DFT results

When zinc and tantalum co-doped GaN, hexagonal BN-like polymorph with planarity enforced, 8.33% and 4.17% of cation sites respectively (stress-free, one quasi-random Ga42Zn4Ta2N48 cell) is calculated with r²SCAN+rVV10, the Ga effective coordination number is 3.5, the mean Ga bond length is 1.938 Å, the Zn effective coordination number is 3.3, the mean Zn bond length is 1.991 Å, the Ta effective coordination number is 4.2 and the mean Ta bond length is 1.982 Å. We ran r²SCAN+rVV10 on w-GaN:Gd with Gd at 33.3% of cation sites ((0001) film at 0% biaxial strain, one quasi-random Ga32Gd16N48 cell) and found that its Ga effective coordination number is 3.9, its mean Ga bond length is 1.975 Å, its Gd effective coordination number is 4.0, its mean Gd bond length is 2.262 Å, its N effective coordination number is 3.5 and its mean N bond length is 2.022 Å. When beryllium-substituted bulk GaN in the graphite-like hexagonal phase (sheets held planar, 6.25% of cations substituted, compensated by removing 2.08% of the nitrogen) (stress-free, one quasi-random Ga45Be3N47 cell) is calculated with r²SCAN+rVV10, the Ga effective coordination number is 3.6, the mean Ga bond length is 1.940 Å, the Be effective coordination number is 3.0, the mean Be bond length is 1.732 Å, the N effective coordination number is 3.5 and the mean N bond length is 1.919 Å. We ran r²SCAN+rVV10 on Ga- and Nb-codoped o-HfO2 (Pca2₁), Ga at 12.5% and Nb at 12.5% of the cation sublattice (stress-free, one quasi-random Hf24Ga4Nb4O64 cell) and found that its Ga effective coordination number is 5.4, its mean Ga bond length is 2.005 Å, its Hf effective coordination number is 6.5, its mean Hf bond length is 2.115 Å, its Nb effective coordination number is 6.2 and its mean Nb bond length is 2.028 Å. We ran r²SCAN+rVV10 on rock-salt GaN co-doped with 4.17 at.% Mg and 4.17 at.% Zr (cation basis) (stress-free, one quasi-random Ga44Mg2Zr2N48 cell) and found that its Ga effective coordination number is 5.9, its mean Ga bond length is 2.109 Å, its Zr effective coordination number is 6.0, its mean Zr bond length is 2.183 Å, its Mg effective coordination number is 6.0 and its mean Mg bond length is 2.190 Å. We ran r²SCAN+rVV10 on wurtzite GaN co-doped with Mg (8.33% of cation sites) and Ta (4.17% of cation sites) (stress-free, one quasi-random Ga42Mg4Ta2N48 cell) and found that its Ga effective coordination number is 4.0, its mean Ga bond length is 1.946 Å, its Mg effective coordination number is 4.0, its mean Mg bond length is 2.043 Å, its Ta effective coordination number is 3.9 and its mean Ta bond length is 1.942 Å. When Gd-doped layered hexagonal GaN (50% of cation sites, layers held flat) (stress-free, one quasi-random Ga24Gd24N48 cell) is calculated with r²SCAN+rVV10, the Ga effective coordination number is 3.3, the mean Ga bond length is 1.966 Å, the Gd effective coordination number is 4.5, the mean Gd bond length is 2.324 Å, the N effective coordination number is 3.2 and the mean N bond length is 2.086 Å. We ran r²SCAN+rVV10 on gallium-doped Hf0.5Zr0.5O2, antipolar orthorhombic phase (Pbca), 6.25% of cation sites doped, 1.56% of oxygen sites vacant as compensation (clamped to the polar phase's (111) plane at 0% biaxial strain, in its own lowest orientation, one quasi-random Hf15Zr15Ga2O63 cell) and found that its Ga effective coordination number is 5.0, its mean Ga bond length is 1.983 Å, its Hf effective coordination number is 6.8, its mean Hf bond length is 2.133 Å, its Zr effective coordination number is 6.7 and its mean Zr bond length is 2.141 Å. We ran r²SCAN+rVV10 on rock-salt GaN co-doped with 4.17 at.% Ca and 4.17 at.% Ti (cation basis) (stress-free, one quasi-random Ga44Ca2Ti2N48 cell) and found that its Ga effective coordination number is 5.9, its mean Ga bond length is 2.109 Å, its Ti effective coordination number is 5.9, its mean Ti bond length is 2.095 Å, its Ca effective coordination number is 6.0 and its mean Ca bond length is 2.291 Å. We ran r²SCAN+rVV10 on zinc blende GaN with La on 16.7% of the cation sites (stress-free, one quasi-random Ga40La8N48 cell) and found that its Ga effective coordination number is 4.0, its mean Ga bond length is 1.965 Å, its La effective coordination number is 4.0, its mean La bond length is 2.343 Å, its N effective coordination number is 3.6 and its mean N bond length is 1.978 Å. When zb-GaN:Mg,Ti with Mg on 8.33% and Ti on 8.33% of cation sites (stress-free, one quasi-random Ga40Mg4Ti4N48 cell) is calculated with r²SCAN+rVV10, the Ga effective coordination number is 4.0, the mean Ga bond length is 1.947 Å, the Ti effective coordination number is 4.0, the mean Ti bond length is 1.922 Å, the Mg effective coordination number is 4.0 and the mean Mg bond length is 2.042 Å. When Ga- and Ta-codoped o-ZrO2 (Pca2₁), Ga at 12.5% and Ta at 12.5% of the cation sublattice (stress-free, one quasi-random Zr24Ga4Ta4O64 cell) is calculated with r²SCAN+rVV10, the Ga effective coordination number is 5.2, the mean Ga bond length is 1.996 Å, the Zr effective coordination number is 6.4, the mean Zr bond length is 2.126 Å, the Ta effective coordination number is 6.2 and the mean Ta bond length is 2.025 Å. When wurtzite GaN co-doped with Zn (16.7% of cation sites) and Ti (16.7% of cation sites) ((0001) film at 0% biaxial strain, one quasi-random Ga32Zn8Ti8N48 cell) is calculated with r²SCAN+rVV10, the Ga effective coordination number is 3.9, the mean Ga bond length is 1.944 Å, the Zn effective coordination number is 3.9, the mean Zn bond length is 2.022 Å, the Ti effective coordination number is 3.9 and the mean Ti bond length is 1.925 Å. When polar orthorhombic (Pca21) Hf0.5Zr0.5O2 with Gd on 3.12% of the cation sites, Ga on 3.12% of the cation sites and compensating vacancies on 1.56% of the O sites (stress-free, one quasi-random Hf15Zr15GdGaO63 cell) is calculated with r²SCAN+rVV10, the Ga effective coordination number is 4.4, the mean Ga bond length is 1.940 Å, the O effective coordination number is 3.4 and the mean O bond length is 2.132 Å. We ran r²SCAN+rVV10 on wurtzite GaN with Ca on 25% of the cation sites and Zr on 25% of the cation sites (stress-free, one quasi-random Ga24Ca12Zr12N48 cell) and found that its Ga effective coordination number is 3.9, its mean Ga bond length is 1.971 Å, its Ca effective coordination number is 4.0, its mean Ca bond length is 2.320 Å, its Zr effective coordination number is 3.8 and its mean Zr bond length is 2.069 Å. We ran r²SCAN+rVV10 on zinc blende GaN doped with 33.3% In on the cation sites (stress-free, one quasi-random Ga32In16N48 cell) and found that its Ga effective coordination number is 4.0, its mean Ga bond length is 1.959 Å, its In effective coordination number is 4.0, its mean In bond length is 2.133 Å, its N effective coordination number is 3.8 and its mean N bond length is 1.999 Å. We ran r²SCAN+rVV10 on wurtzite GaN co-doped with Ca (16.7% of cation sites) and Sn (16.7% of cation sites) (stress-free, one quasi-random Ga32Ca8Sn8N48 cell) and found that its Ga effective coordination number is 3.9, its mean Ga bond length is 1.960 Å, its Ca effective coordination number is 4.0, its mean Ca bond length is 2.276 Å, its Sn effective coordination number is 3.9 and its mean Sn bond length is 2.064 Å. We ran r²SCAN+rVV10 on magnesium and tantalum co-doped GaN, hexagonal BN-like polymorph with planarity enforced, 25% and 12.5% of cation sites respectively (stress-free, one quasi-random Ga30Mg12Ta6N48 cell) and found that its Ga effective coordination number is 4.1, its mean Ga bond length is 1.991 Å, its Ta effective coordination number is 4.4, its mean Ta bond length is 2.002 Å, its Mg effective coordination number is 4.5 and its mean Mg bond length is 2.098 Å. We ran r²SCAN+rVV10 on La-doped layered hexagonal GaN (8.33% of cation sites, layers held flat) (clamped to the wurtzite phase's (0001) plane at -1% biaxial strain, one quasi-random Ga44La4N48 cell) and found that its Ga effective coordination number is 3.2, its mean Ga bond length is 1.865 Å, its La effective coordination number is 3.6, its mean La bond length is 2.299 Å, its N effective coordination number is 3.0 and its mean N bond length is 1.865 Å. We ran r²SCAN+rVV10 on w-GaN:Sc with Sc at 8.33% of cation sites ((0001) film at +2% biaxial strain, one quasi-random Ga44Sc4N48 cell) and found that its Ga effective coordination number is 4.0, its mean Ga bond length is 1.967 Å, its Sc effective coordination number is 4.0, its mean Sc bond length is 2.084 Å, its N effective coordination number is 4.0 and its mean N bond length is 1.974 Å. We ran r²SCAN+rVV10 on B-doped rocksalt Ga0.75Sc0.25N with 12.5% of the cation sites substituted (stress-free, one quasi-random Ga30Sc12B6N48 cell) and found that its Ga effective coordination number is 5.2, its mean Ga bond length is 2.086 Å, its Sc effective coordination number is 5.7, its mean Sc bond length is 2.200 Å, its B effective coordination number is 2.8 and its mean B bond length is 1.463 Å. When Ga-substituted polar orthorhombic Hf0.5Zr0.5O2 with Ga on 12.5% of cation sites and 3.12% of the O sites vacant to compensate it ((001) film at -2% biaxial strain, one quasi-random Hf14Zr14Ga4O62 cell) is calculated with r²SCAN+rVV10, the Ga effective coordination number is 5.1, the mean Ga bond length is 1.955 Å, the Hf effective coordination number is 6.5, the mean Hf bond length is 2.106 Å, the Zr effective coordination number is 6.5 and the mean Zr bond length is 2.118 Å. We ran r²SCAN+rVV10 on strontium and zirconium co-doped GaN, hexagonal BN-like polymorph with planarity enforced, 8.33% and 8.33% of cation sites respectively (stress-free, one quasi-random Ga40Sr4Zr4N48 cell) and found that its Ga effective coordination number is 3.6, its mean Ga bond length is 1.962 Å, its Sr effective coordination number is 4.7, its mean Sr bond length is 2.372 Å, its Zr effective coordination number is 4.6 and its mean Zr bond length is 2.119 Å. We ran r²SCAN+rVV10 on Y-doped rocksalt GaN with 8.33% of the cation sites substituted (stress-free, one quasi-random Ga44Y4N48 cell) and found that its Ga effective coordination number is 5.8, its mean Ga bond length is 2.116 Å, its Y effective coordination number is 6.0, its mean Y bond length is 2.291 Å, its N effective coordination number is 5.8 and its mean N bond length is 2.127 Å. We ran r²SCAN+rVV10 on layered hexagonal (held flat) GaN with Be on 16.7% of the cation sites and Sn on 16.7% of the cation sites (stress-free, one quasi-random Ga32Be8Sn8N48 cell) and found that its Ga effective coordination number is 3.4, its mean Ga bond length is 1.926 Å, its Be effective coordination number is 2.9, its mean Be bond length is 1.734 Å, its Sn effective coordination number is 4.1 and its mean Sn bond length is 2.065 Å. When Lu-doped layered hexagonal GaN (16.7% of cation sites, layers held flat) (clamped to the wurtzite phase's (0001) plane at -3% biaxial strain, one quasi-random Ga40Lu8N48 cell) is calculated with r²SCAN+rVV10, the Ga effective coordination number is 3.2, the mean Ga bond length is 1.857 Å, the Lu effective coordination number is 4.0, the mean Lu bond length is 2.157 Å, the N effective coordination number is 3.0 and the mean N bond length is 1.878 Å. When Sc-doped rocksalt GaN with 25% of the cation sites substituted (stress-free, one quasi-random Ga36Sc12N48 cell) is calculated with r²SCAN+rVV10, the Ga effective coordination number is 5.9, the mean Ga bond length is 2.124 Å, the Sc effective coordination number is 6.0, the mean Sc bond length is 2.192 Å, the N effective coordination number is 5.9 and the mean N bond length is 2.139 Å. When zinc blende Ga0.75Sc0.25N doped with 8.33% Lu on the cation sites (stress-free, one quasi-random Ga32Sc12Lu4N48 cell) is calculated with r²SCAN+rVV10, the Ga effective coordination number is 4.0, the mean Ga bond length is 1.966 Å, the Sc effective coordination number is 4.0, the mean Sc bond length is 2.074 Å, the Lu effective coordination number is 4.0 and the mean Lu bond length is 2.151 Å. We ran r²SCAN+rVV10 on wurtzite-phase GaN ((0001) film at 0% biaxial strain) and found that its Ga effective coordination number is 4.0, its mean Ga bond length is 1.944 Å, its N effective coordination number is 4.0 and its mean N bond length is 1.944 Å. When Sc-doped layered hexagonal GaN (50% of cation sites, layers held flat) (clamped to the wurtzite phase's (0001) plane at +3% biaxial strain, one quasi-random Ga24Sc24N48 cell) is calculated with r²SCAN+rVV10, the Ga effective coordination number is 4.0, the mean Ga bond length is 1.994 Å, the Sc effective coordination number is 4.7, the mean Sc bond length is 2.124 Å, the N effective coordination number is 4.3 and the mean N bond length is 2.057 Å. When zb-GaN:Ca,Ge with Ca on 8.33% and Ge on 8.33% of cation sites (stress-free, one quasi-random Ga40Ca4Ge4N48 cell) is calculated with r²SCAN+rVV10, the Ga effective coordination number is 4.0, the mean Ga bond length is 1.949 Å, the Ge effective coordination number is 3.9, the mean Ge bond length is 1.884 Å, the Ca effective coordination number is 4.0 and the mean Ca bond length is 2.237 Å. When wurtzite GaN with Lu on 8.33% of the cation sites ((0001) film at 0% biaxial strain, one quasi-random Ga44Lu4N48 cell) is calculated with r²SCAN+rVV10, the Ga effective coordination number is 4.0, the mean Ga bond length is 1.951 Å, the Lu effective coordination number is 4.0, the mean Lu bond length is 2.144 Å, the N effective coordination number is 3.9 and the mean N bond length is 1.959 Å.